Computed values

| Formula | Space group | Case | Method | Result | expt. |
|---|---|---|---|---|---|
| In | Fm-3m | (111) surface, 8.3 Å film | PBE | surface energy γ 0.30 J/m^2 | In (I4/mmm): mean surface energy = 0.6 J/m² |
| Nb4InC3 | P63/mmc | - | MACE-MPA-0 (machine-learned potential) | elastic modulus C44 114.4 GPa; Poisson's ratio (Hill) 0.283 | - |
| NaMgBO3 | C2/c | Ge substituting for B, 25% Ge | PBEsol | net spin magnetisation per cell 1 μ_B; largest local magnetic moment (spin contribution) 0.147 μ_B | - |
| Cu₃TaSe₂S₂ | Cmm2, orthorhombic | - | MACE-MPA-0 (machine-learned potential) | heat of formation -0.58 eV/atom | - |